Crystal & Case & Method & Remark & Transition-state energy relative to the gas-phase reactant [eV] \\
\hline
Ru(acac)3(ads) → Ru(CH3C(O)CHC(CH2)O)(acac)2(ads) + H(ads) on Al-precovered Ru(10-15) (5.9 Al/nm²) & 1.69 nm² cell, acac: acetylacetonate & r2SCAN+rVV10//rev-vdW-DF2 & the same calculation in rev-vdW-DF2 missed its lab check on clean surfaces' barriers & -3.33 \\